{"formula": "La3YN4", "sg": "Pm-3m", "xc": "r2SCAN", "La 5d orbital occupancy per atom": 1.5, "DOS-weighted average of E − E_VBM over occupied La 5d states [eV]": -1.91, "La 4f orbital occupancy per atom": 0.2, "DOS-weighted average of E − E_VBM over occupied La 4f states [eV]": -1.39, "Y 4d orbital occupancy per atom": 1.4, "DOS-weighted average of E − E_VBM over occupied Y 4d states [eV]": -1.84}
{"formula": "Ru7IrO16", "sg": "Immm", "xc": "r2SCAN", "Ir magnetic moment [μ_B]": -0.21}
{"formula": "ordered ZrBr1.5Cl0.5", "sg": "Pmn2_1", "xc": "r2SCAN + SOC", "VB spin splitting [meV]": 12, "energy separation of the spin-split conduction bands [meV]": 9}
{"formula": "BaAu2Si2", "sg": "Fddd", "xc": "r2SCAN", "unscreened Drude plasma energy [eV]": 3.18, "lowest of the three principal unscreened plasma energies [eV]": 2.65, "lowest bulk plasmon energy [eV]": 12.08, "solar-weighted absorptance of an optically thick sample [%]": 48, "T_lum (film thickness 10 nm) [%]": 29, "hyperbolic bandwidth [eV]": 0.00}